Calculations on C_Ta defect at a depth of 0.9 Å in N-terminated ε-TaN(10-11) (off-site relaxation of C) with RPBE on rescaled rev-vdW-DF2 geometries (remark: the same calculation in rev-vdW-DF2 missed its lab check on pure metals; a host atom moved far off its site) yield a substitution energy (C taken from gaseous CH4 minus 2 H2, Ta returned to solid Ta) of 4.15 eV and a segregation energy (from the like site 3.3 Å deep, negative if this site is favored) of -2.41 eV.
Calculations on an O atom (neighbours Ga at 1.81 Å (which has 4 O), Zn at 1.99 Å (4 O), Zn at 2.05 Å (4 O), Zn at 2.06 Å (3 O); 2.8 Å from the defect) at an O vacancy holding one H (charge +1; as H on metal; the missing O was bonded to 1 Ga and 2 Zn; nearest metals Ga at 1.9 Å, Zn at 2.1 Å, Zn at 2.2 Å, Zn at 3.0 Å and Ga at 3.0 Å) in amorphous InGaZnO4 of low density (5.24 g/cm³) with HSE06 on r2SCAN geometries (remark: such values missed their lab check; a learned potential made the glass; includes a lasting rearrangement of the glass) yield a quadrupole coupling C_Q of ¹⁷O of -2.84 MHz and a field-gradient asymmetry η of 0.79.
Calculations on the gas-phase dissociative electron attachment e⁻ + AlHPh → AlH⁻ + Ph with B2GP-PLYP-D3(BJ)//ωB97X-D3(BJ) (remark: not checked against measurements) yield a thermochemical threshold energy at 0 K of 2.39 eV.
With HSE06 ΔSCF, we obtain for an O atom (bonded to 3 Hf at 2.02 to 2.14 Å; 4.0 Å into the amorphous HfO2 from the interface at the Ga face (0001) of GaN) in a stack of HfO2 on GaN(0001) (remark: atoms' shifts narrowly missed their lab check; one small model of the interface) a core-level O 1s binding-energy shift (relative to the mean line inside the amorphous HfO2) of 0.03 eV.
With harmonic transition-state theory on r2SCAN+rVV10//rev-vdW-DF2, we obtain for AlH2(acac)* → AlH2* + acac* on Ir(111) (acac: acetylacetonate) (remark: the same calculation in rev-vdW-DF2 missed its lab check on barriers; the path may rise further; the barrier may be far too high, as the path may not begin at the reactant's lowest pose; only an estimate, as no saddle converged) a log10 of the reaction probability per collision from the gas (300 °C) of -1.5.
With HSE06 on r2SCAN+rVV10 geometries, we obtain for wurtzite-structure GaN with 16.7% of its cation sites occupied by B ((0001) thin film, in-plane biaxial strain -3%, one Ga40B8N48 quasirandom supercell, homogeneous ferroelectric switching along the path through the planar h-BN-like configuration) (remark: not checked against measurements) a switching barrier of 431.1 meV per formula unit.
With HSE06//r2SCAN+rVV10, we obtain for initially bare Ge(100), with buckled dimers (p(2×2)), after adsorbing 9.4 Br per nm² (1.28 nm² cell) (remark: a rebuilt layer, which a real surface needn't reach; r2SCAN+rVV10 missed its lab check on level shifts) a shift of the vacuum level from the unmodified surface (against the potential deep in the slab) of 1.31 eV.
Calculations on the gas-phase dissociative electron attachment e⁻ + SnMeBr → SnBr + CH3⁻ with ωB97M-V//ωB97X-D3(BJ) (remark: not checked against measurements) yield a thermochemical threshold energy at 0 K of 2.29 eV.
Calculations on a Ga atom (bonded to 4 O at 1.81 to 1.90 Å) (the lower in coupling of 2 such) in amorphous Ga-Zn oxide (Ga:Zn = 2:1) (defect-free, quenched sample 1) with r2SCAN meta-GGA (remark: such values missed their lab check; a learned potential made the glass) yield a quadrupole coupling C_Q of ⁷¹Ga of 14.7 MHz and a field-gradient asymmetry η of 0.87.
Calculations on the splitting of adsorbed CO into carbon and oxygen adatoms on the (0001) surface of ruthenium precovered with 5.9 CO per square nanometer (1.02 nm² of surface per periodic cell) with RPBE//rev-vdW-DF2 (remark: any barrier to entering the layer is left out) yield an energy of the transition state relative to the gas-phase reactant of 1.04 eV.
Calculations on RuScGe (P-62m, #189) (r2SCAN lattice parameters and atomic positions) with r2SCAN + Boltzmann transport with a constant relaxation time (remark: this method missed its lab check on Hall coefficients for a constant mean free path; the mean Hall coefficient's sign depends on the scattering that is assumed; so anisotropic that a polycrystal's value can lie far from the mean; numerically unsure, as it hardly conducts in one direction) yield an ordinary weak-field Hall coefficient at 295 K (negative if electron-like) (field along a) of 1.97 ×10⁻¹⁰ m³/C, an ordinary weak-field Hall coefficient at 295 K (negative if electron-like) (field along c) of 38.5 ×10⁻¹⁰ m³/C and an ordinary weak-field Hall coefficient at 295 K (negative if electron-like) (averaged over directions) of 14.1 ×10⁻¹⁰ m³/C.
With PBEsol ΔSCF on r2SCAN+rVV10 geometries, we obtain for an O atom (in CH3O; bonded to C, and to 3 La of the surface; accepting an H bond from O) of reacted MeOH (split into CH3O (on La) and H (on La and O)) on hexagonal La2O3 with a bare (0001) surface (adsorption density 0.83 nm⁻²) (remark: its lab check passed, but had no case like this; the substrate's O line converged slowly; other products may be lower; a little less sure, as it converged slowly) a core-level O 1s binding-energy shift (relative to the substrate's own line) of 1.78 eV.
Calculations on the isolated neutral Ba–Os diatomic system (state: lowest found, energy reference: free atoms) with scalar-relativistic r2SCAN (remark: not checked against measurements; lacks spin-orbit coupling, which matters here) yield an interaction energy (1.2 Å apart) of 126.3 eV, an interaction energy (1.3 Å apart) of 78.37 eV, an interaction energy (1.4 Å apart) of 48.01 eV, an interaction energy (1.5 Å apart) of 28.62 eV, an interaction energy (1.6 Å apart) of 16.24 eV and an interaction energy (1.8 Å apart) of 3.630 eV.
With B2GP-PLYP-D3(BJ)//ωB97X-D3(BJ), we obtain for the gas-phase reaction e + Re(O)H → ReH + O⁺ + 2e (remark: not checked against measurements; includes a large, rough spin-orbit shift; a ground state's spin is unsure) a thermochemical threshold energy at 0 K of 20.22 eV.
With HISS, we obtain for F-decorated O vacancy near the interface of amorphous SiO2 on amorphous InGaZnO4 (z = 3.1 Å into amorphous InGaZnO4, with z = 0 at interface 2) (remark: one site in one model; a lower structure may be missing; not checked against measurements) a binding energy (positive if bound) relative to a free F atom (Fermi level at the VBM of amorphous InGaZnO4) of 2.69 eV and a binding energy (positive if bound) relative to a free F atom (Fermi level at mid-gap of amorphous InGaZnO4) of 4.46 eV.
With r2SCAN+rVV10//rev-vdW-DF2, we obtain for the reaction (Cp)* → cyclo[CCHCHCHCH]* + H* on Si-terminated TiSi(210) (axes b < c < a) (remark: the same calculation in rev-vdW-DF2 missed its lab check) an activation barrier from the adsorbed reactant of 1.51 eV.
With a collision-limit estimate on PBE0-D3(BJ), we obtain for the gas-phase reaction SbMe2(NHtBu) → SbMe2 + NHtBu (remark: not checked against measurements) a log10 of an upper bound on the high-pressure rate constant in s⁻¹ (200 °C) of -6.9, a log10 of an upper bound on the high-pressure rate constant in s⁻¹ (300 °C) of -2.3 and a log10 of an upper bound on the high-pressure rate constant in s⁻¹ (400 °C) of 1.0.
With r2SCAN + spin-orbit coupling, we obtain for Ga3Pt2 (P-3m1, #164) (r2SCAN lattice parameters and atomic positions) a mean Fermi velocity of 8.98 ×10⁵ m/s.
Calculations on an O atom (neighbours Ga at 1.91 Å (which has 4 O), Ga at 2.16 Å (5 O), In at 2.21 Å (5 O), In at 2.23 Å (6 O); 3.27 Å from the defect) at an O vacancy (charge +1; the missing O was bonded to 1 In, 2 Ga and 1 Zn; nearest metals In at 2.1 Å, Ga at 2.4 Å, Zn at 2.6 Å, Ga at 2.8 Å and Zn at 3.2 Å) in amorphous In-Ga-Zn-O (In:Ga:Zn = 1:4:1) with r2SCAN meta-GGA (remark: a learned potential made the glass; this form is never the stable one in HSE06) yield a net s spin on the atom (in its PAW sphere) of 0.010 electrons and a net p spin on the atom (in its PAW sphere) of 0.097 electrons.
Calculations on PH3(a) → PH2(a) + H(a) on the Si-terminated (111) face of NiSi2 with optB88-vdW//rev-vdW-DF2 (remark: not checked against measurements) yield a reaction energy (each species adsorbed separately) of -0.71 eV.
Calculations on the band of the Hf-F stretch of F bonded to two Hf (mixed with the skeletal bend at Hf bonded to four F and three O; 2 modes per cell) on HfO2 (amorphous, F coverage 6.7 nm⁻²) (cell covering 1.2 square nanometres) with rev-vdW-DF2 (remark: one small patch, and a learned potential made the glass) yield a mean length of the stretching bonds of 2.076 Å.
With r2SCAN+rVV10, we obtain for the reaction Si-H* + MoCl5 → Si-MoCl4* + HCl (ligand exchange on a hydrogen-ended surface) on Si(100)-(2×1), with one H on each dimer atom (1.18 nm² cell) (remark: not checked against measurements) an adsorption energy before reaction (negative if bound) of -0.72 eV, a reaction energy (from the separated reactants to the separated products) of -0.27 eV, a reaction energy (from the separated reactants to the adsorbed products, before desorption) of -0.46 eV and a desorption energy of the gaseous product of 0.20 eV.
Calculations on gaseous RhI3 (name: rhodium triiodide) with ωB97X-D3(BJ) (remark: a ground state's spin is unsure) yield a harmonic wavenumber (mode 1 of 6 in ascending order) of 57 cm-1, a harmonic wavenumber (mode 2 of 6 in ascending order) of 58 cm-1, a harmonic wavenumber (mode 3 of 6 in ascending order) of 70 cm-1, a harmonic wavenumber (mode 4 of 6 in ascending order) of 254 cm-1, a harmonic wavenumber (mode 5 of 6 in ascending order) of 268 cm-1 and a harmonic wavenumber (mode 6 of 6 in ascending order) of 269 cm-1.
With ωB97M(2)//PBE0-D3(BJ), we obtain for the gas-phase reaction BiH2(iPr) → BiH + C3H8 (remark: not checked against measurements; spin-orbit coupling is treated only roughly) a reaction enthalpy at 298 K of -22.4 kJ/mol.
Calculations on interstitial O at the coincidence interface of C54 TiSi2(001) with Ti-terminated TiN(111) (one solute atom per 1.38 nm², matched at 7:19 surface cells, rotated by 4.2°, TiN strained by -3.1% and -3.6%, with a the shortest axis and c the longest) with RPBE (remark: not checked against measurements; an idealized interface, with no sites tried inside the TiN; the host has moments that may be an artifact; the interface was relaxed in a higher electronic state) yield a segregation energy from an interstitial site in bulk TiSi2 (negative if bound) (most stable site) of -2.58 eV.
With r2SCAN with a full core hole, we obtain for an O atom (neighbours Ga at 1.82 Å (which has 4 O), Ga at 1.88 Å (5 O), Ga at 1.97 Å (6 O)) in a-Ga2O3 (quenched structure 2, no defects, broadening of 1 eV, energy axis shifted so the ZnO peak matches experiment) (remark: not checked against measurements; a learned potential made the glass) a peak cross-section of the O K-edge absorption (1st of 2 peaks) of 1.43 Mb and a peak cross-section of the O K-edge absorption (2nd of 2 peaks) of 0.86 Mb.
With RPBE on rescaled rev-vdW-DF2 geometries, we obtain for Sn substituting for one Ni atom at a depth of 5.0 Å in Ni/Si-terminated NiSi(010) (indexed with b < a < c) (remark: the same calculation in rev-vdW-DF2 missed its lab check on pure metals) a substitution energy (Sn taken from solid α-Sn, Ni returned to ferromagnetic solid Ni) of 3.92 eV.
With r2SCAN+rVV10, we obtain for tetragonal (P42/nmc) HfO2 with Dy on 18.8% of the cation sites and compensating vacancies on 4.69% of the O sites (stress-free, one quasi-random Hf26Dy6O61 cell) (remark: the tetragonal cell is distorted, and is tetragonal only on average; nearer to cubic than to tetragonal) an effective coordination number of Dy of 7.2, a mean bond length of Dy of 2.326 Å, an effective coordination number of Hf of 6.7, a mean bond length of Hf of 2.135 Å, an effective coordination number of O of 3.5 and a mean bond length of O of 2.158 Å.
With scalar-relativistic r2SCAN, we obtain for the isolated neutral Mo–Os diatomic system (lowest electronic state identified) an energy of the next electron configuration found above the lowest (0.8 Å apart) of 0.34 eV, an energy of the next electron configuration found above the lowest (0.9 Å apart) of 0.70 eV, an energy of the next electron configuration found above the lowest (1 Å apart) of 0.51 eV, an energy of the next electron configuration found above the lowest (1.1 Å apart) of 0.20 eV, an energy of the next electron configuration found above the lowest (1.2 Å apart) of 0.01 eV and an energy of the next electron configuration found above the lowest (1.3 Å apart) of 0.32 eV.
Calculations on the band of the rock of NH2 bonded to Si (the highest in wavenumber of 3 such; one mode per cell) at the reacting site after the step N-H* + Hf(NEtMe)4 → N-Hf(NEtMe)3* + HNEtMe on NH2/NH-terminated β-Si3N4(0001) (6.0 NH2 nm⁻², 6.0 NH nm⁻²) (cell covering 1.5 square nanometres) with r2SCAN+rVV10 (remark: not checked against measurements; the product may have lower forms) yield an infrared intensity (per cell, field normal to the surface) of 5.9 km/mol.
Calculations on platinum at an interstitial site (Pt_i) in α-quartz SiO2 (spin magnetic moments of 1 and 0 μB in charge states -1 and -2, respectively, metastable in charge state -1) with HSE06 hybrid DFT (remark: one charge is never the lowest (negative U); such values missed their lab check) yield an emission width at 0 K (electron capture at charge -1) of 0.53 eV and an emission width at 0 K (hole capture at charge -2) of 0.51 eV.
With r2SCAN meta-GGA, we obtain for Cl at the coincidence interface of Cu(111) with Ta-terminated WC-type TaN(0001) (one solute atom per 0.66 nm², matched at 4:3 surface cells, rotated by 30°, TaN strained by -0.6% and -0.6%) (remark: this method missed its lab check; an idealized interface, with no sites tried inside the TaN; the host has moments that may be an artifact; the conductor would break within itself first) a Rice-Wang change in the work of separation per solute atom (negative if embrittling) (solute on the Cu fracture surface) of -3.29 eV and a change in the work of separation per area (solute on the Cu fracture surface) of -0.79 J/m².